Ba5PbS6 in C2/m / r2SCAN+rVV10 / energy separation ΔE to the next valence band: 0.16 eV
GdEuLiTe3 in C2/m, monoclinic / r2SCAN+rVV10 / minimum Li–Te interatomic distance: 2.77 Å / minimum Gd–Te interatomic distance: 3.07 Å / minimum Eu–Te interatomic distance: 3.29 Å
Pd2Ni2La3Ge4 in Immm, orthorhombic / r2SCAN meta-GGA / reflection dip wavelength λ_dip: 590 nm / dip reflectance: 37 %
Zr2Pt4AlSi3 in P-4m2 / r2SCAN meta-GGA / B0: 191 GPa